DFT results

Compound & System & Functional & Remark & Result \\
\hline
amorphous InGaO_x (In/Ga = 1/2) & Ga atom (bonded to 5 O; 3.49 Å from the defect) at an O vacancy holding one H (charge +1; as H on metal; the missing O was bonded to 3 Ga; nearest metals Ga at 1.6 Å, Ga at 2.8 Å, Ga at 2.9 Å, In at 3.1 Å and Ga at 3.5 Å) & r2SCAN meta-GGA & such values missed their lab check; a learned potential made the glass & quadrupole interaction constant C_Q of the ⁷¹Ga nucleus 17.4 MHz; electric field gradient asymmetry parameter 0.59 \\
amorphous InGaO_x (In/Ga = 1/5) & Ga atom (bonded to 5 O at 1.88 to 2.02 Å), defect-free, quenched sample 4 & LAK on r2SCAN geometries & such values missed their lab check; a learned potential made the glass & quadrupole interaction constant C_Q of the ⁷¹Ga nucleus -7.6 MHz \\
amorphous In-Ga-Zn-O (In:Ga:Zn = 1:4:1) & Ga atom (bonded to 4 O; 3.51 Å from the defect) at an O vacancy (charge 0; the missing O was bonded to 3 Ga; nearest metals Ga at 1.5 Å, Ga at 1.7 Å, Ga at 2.5 Å, Ga at 3.3 Å and Ga at 3.5 Å) & HSE06 on r2SCAN geometries & such values missed their lab check; a learned potential made the glass & quadrupole interaction constant C_Q of the ⁷¹Ga nucleus 22.3 MHz \\
amorphous GaZnO_x (Ga/Zn = 5/1) & Ga atom (bonded to 5 O; 3.99 Å from the defect) at an O vacancy (charge +2; the missing O was bonded to 3 Ga; nearest metals Ga at 1.9 Å, Ga at 2.2 Å, Ga at 2.3 Å, Ga at 3.0 Å and Ga at 3.5 Å) & LAK on r2SCAN geometries & such values missed their lab check; a learned potential made the glass & quadrupole interaction constant C_Q of the ⁷¹Ga nucleus -10.9 MHz \\
amorphous InGaO_x (In/Ga = 1/1) & Ga atom (bonded to 4 O; 3.93 Å from the defect) at an O vacancy with one H 3.4 Å away (charge -1; as H on metal; the missing O was bonded to 3 In and 1 Ga; the metals nearest to the vacant site are In at 1.5 Å, In at 2.0 Å, Ga at 2.2 Å, In at 3.3 Å and Ga at 3.6 Å) & r2SCAN meta-GGA & such values missed their lab check; a learned potential made the glass; metals trap two of the electrons, and in HSE06 such forms are almost never as stable as charge +1 & quadrupole interaction constant C_Q of the ⁷¹Ga nucleus -10.9 MHz; electric field gradient asymmetry parameter 0.23 \\
amorphous Ga2O3 & Ga atom (bonded to 4 O; 3.95 Å from the defect) at an O vacancy (charge +2; the missing O was bonded to 4 Ga; nearest metals Ga at 2.1 Å, Ga at 2.2 Å, Ga at 2.3 Å, Ga at 2.5 Å and Ga at 3.4 Å) & HSE06 on r2SCAN geometries & such values missed their lab check; a learned potential made the glass & quadrupole interaction constant C_Q of the ⁷¹Ga nucleus 9.1 MHz \\
amorphous In-Ga-Zn oxide (In:Ga:Zn = 3:2:1) & Ga atom (bonded to 4 O; 2.79 Å from the defect) at interstitial H (charge +1; as a hydroxyl; nearest metals In at 2.6 Å, In at 2.7 Å, In at 2.7 Å, Ga at 2.8 Å and In at 3.0 Å) & r2SCAN meta-GGA & such values missed their lab check; a learned potential made the glass & quadrupole interaction constant C_Q of the ⁷¹Ga nucleus 22.9 MHz; electric field gradient asymmetry parameter 0.68 \\
amorphous In-Ga oxide (In:Ga = 2:1) & Ga atom (bonded to 5 O; 3.23 Å from the defect) at interstitial H (charge -1; as a hydroxyl; nearest metals In at 2.4 Å, Ga at 2.4 Å, In at 2.6 Å, In at 2.6 Å and In at 3.1 Å) & LAK on r2SCAN geometries & such values missed their lab check; a learned potential made the glass; metals trap two of the electrons, and in HSE06 such forms are almost never as stable as charge +1; includes a lasting rearrangement of the glass & quadrupole interaction constant C_Q of the ⁷¹Ga nucleus 6.8 MHz \\
amorphous GaZnO_x (Ga/Zn = 1/1) & Ga atom (bonded to 4 O; 3.77 Å from the defect) at an O vacancy (charge 0; the missing O was bonded to 1 Ga and 2 Zn; nearest metals Ga at 1.5 Å, Zn at 1.6 Å, Zn at 1.7 Å, Zn at 3.5 Å and Zn at 3.6 Å) & HSE06 on r2SCAN geometries & such values missed their lab check; a learned potential made the glass & quadrupole interaction constant C_Q of the ⁷¹Ga nucleus -14.9 MHz \\
amorphous In-Ga-Zn-O (In:Ga:Zn = 1:2:1) & Ga atom (bonded to 5 O at 1.89 to 2.06 Å), defect-free, quenched sample 8 & LAK on r2SCAN geometries & such values missed their lab check; a learned potential made the glass & quadrupole interaction constant C_Q of the ⁷¹Ga nucleus 8.7 MHz \\
amorphous In-Ga-Zn-O (In:Ga:Zn = 10:1:1) & Ga atom (bonded to 5 O; 3.20 Å from the defect) at an O vacancy (charge 0; the missing O was bonded to 2 Ga and 1 Zn; nearest metals Ga at 1.5 Å, Ga at 1.7 Å, Zn at 2.1 Å, Ga at 3.2 Å and In at 3.5 Å) & LAK on r2SCAN geometries & such values missed their lab check; a learned potential made the glass; it may ionize in a larger cell & quadrupole interaction constant C_Q of the ⁷¹Ga nucleus 22.9 MHz \\
amorphous In-Ga-Zn-O (In:Ga:Zn = 1:1:4) & Ga atom (bonded to 4 O; 3.27 Å from the defect) at interstitial H (charge +1; as a hydroxyl; nearest metals Zn at 2.3 Å, Ga at 2.4 Å, Zn at 2.5 Å, Ga at 2.6 Å and Zn at 3.1 Å) & HSE06 on r2SCAN geometries & such values missed their lab check; a learned potential made the glass; includes a lasting rearrangement of the glass & quadrupole interaction constant C_Q of the ⁷¹Ga nucleus -30.4 MHz \\
amorphous InGaZnO4 quenched at 270 K/ps & Ga atom (bonded to 4 O; 3.77 Å from the defect) at interstitial H (charge +1; as a hydroxyl; nearest metals Zn at 2.6 Å, In at 2.6 Å, In at 2.7 Å, Zn at 2.9 Å and Ga at 3.2 Å) & HSE06 on r2SCAN geometries & such values missed their lab check; a learned potential made the glass; includes a lasting rearrangement of the glass & quadrupole interaction constant C_Q of the ⁷¹Ga nucleus -13.4 MHz \\
amorphous In-Ga-Zn-O (In:Ga:Zn = 2:3:1) & Ga atom (bonded to 4 O; 3.49 Å from the defect) at an O vacancy holding one H (charge -1; as H on metal; the missing O was bonded to 2 In and 2 Ga; nearest metals Ga at 1.8 Å, In at 2.4 Å, Ga at 2.5 Å, In at 3.1 Å and In at 3.3 Å) & r2SCAN meta-GGA & such values missed their lab check; a learned potential made the glass; it may ionize in a larger cell; metals trap two of the electrons, and in HSE06 such forms are almost never as stable as charge +1 & quadrupole interaction constant C_Q of the ⁷¹Ga nucleus 13.0 MHz; electric field gradient asymmetry parameter 0.66 \\
amorphous In-Ga-Zn-O (In:Ga:Zn = 1:3:2) & Ga atom (bonded to 4 O; 3.10 Å from the defect) at an O vacancy (charge +2; the missing O was bonded to 2 Ga; nearest metals Ga at 1.6 Å, Ga at 2.7 Å, Zn at 2.8 Å, Ga at 3.1 Å and In at 3.5 Å) & r2SCAN meta-GGA & such values missed their lab check; a learned potential made the glass; includes a lasting rearrangement of the glass; the sign means little, as η is near 1 & quadrupole interaction constant C_Q of the ⁷¹Ga nucleus -12.4 MHz; electric field gradient asymmetry parameter 0.99 \\
amorphous GaZnO_x (Ga/Zn = 2/1) & Ga atom (with a share of the trapped electrons; neighbours O at 1.84, 1.85 and 1.95 Å; nearest metal Ga at 2.43 Å; 1.62 Å from the defect) at an O vacancy (charge 0; the missing O was bonded to 2 Ga and 2 Zn; nearest metals Ga at 1.6 Å, Ga at 1.8 Å, Zn at 2.5 Å, Zn at 2.6 Å and Zn at 2.8 Å) & LAK on r2SCAN geometries & such values missed their lab check; a learned potential made the glass & quadrupole interaction constant C_Q of the ⁷¹Ga nucleus -19.9 MHz; electric field gradient asymmetry parameter 0.51 \\
amorphous GaZnO_x (Ga/Zn = 1/5) & Ga atom (bonded to 4 O; 3.87 Å from the defect) at an O vacancy holding one H (charge +1; as H on metal; the missing O was bonded to 1 Ga and 2 Zn; nearest metals Zn at 1.7 Å, Zn at 1.9 Å, Ga at 2.4 Å, Zn at 2.8 Å and Zn at 2.8 Å) & HSE06 on r2SCAN geometries & such values missed their lab check; a learned potential made the glass & quadrupole interaction constant C_Q of the ⁷¹Ga nucleus 7.4 MHz \\
amorphous In-Ga-Zn-O (In:Ga:Zn = 2:1:2) & Ga atom (bonded to 5 O; 2.49 Å from the defect) at interstitial H (charge +1; as a hydroxyl; nearest metals Ga at 2.5 Å, Ga at 2.5 Å, Zn at 2.6 Å, In at 2.7 Å and In at 2.7 Å) & HSE06 on r2SCAN geometries & such values missed their lab check; a learned potential made the glass; includes a lasting rearrangement of the glass & quadrupole interaction constant C_Q of the ⁷¹Ga nucleus -12.2 MHz \\
amorphous In-Ga-Zn-O (In:Ga:Zn = 3:1:2) & Ga atom (bonded to 4 O; to 5 O without the defect; 2.28 Å from the defect) at an O vacancy (charge +2; the missing O was bonded to 1 In, 2 Ga and 1 Zn; nearest metals Zn at 2.2 Å, Ga at 2.3 Å, Ga at 2.4 Å, In at 2.5 Å and Zn at 3.4 Å) & LAK on r2SCAN geometries & such values missed their lab check; a learned potential made the glass & quadrupole interaction constant C_Q of the ⁷¹Ga nucleus 14.2 MHz \\
amorphous Ga-Zn oxide (Ga:Zn = 1:2) & Ga atom (bonded to 4 O; 3.02 Å from the defect) at interstitial H (charge -1; as a hydroxyl; nearest metals Zn at 2.3 Å, Zn at 2.4 Å, Zn at 2.6 Å, Zn at 2.7 Å and Ga at 3.0 Å) & r2SCAN meta-GGA & such values missed their lab check; a learned potential made the glass; metals trap two of the electrons, and in HSE06 such forms are almost never as stable as charge +1; includes a lasting rearrangement of the glass & quadrupole interaction constant C_Q of the ⁷¹Ga nucleus 20.5 MHz; electric field gradient asymmetry parameter 0.51 \\
amorphous In-Ga-Zn-O (In:Ga:Zn = 1:3:6) & Ga atom (bonded to 4 O; 2.60 Å from the defect) at interstitial H (charge -1; as a hydroxyl; nearest metals Zn at 2.3 Å, Zn at 2.4 Å, Ga at 2.6 Å, Zn at 2.6 Å and In at 3.0 Å) & r2SCAN meta-GGA & such values missed their lab check; a learned potential made the glass; metals trap two of the electrons, and in HSE06 such forms are almost never as stable as charge +1; includes a lasting rearrangement of the glass & quadrupole interaction constant C_Q of the ⁷¹Ga nucleus 13.8 MHz; electric field gradient asymmetry parameter 0.86 \\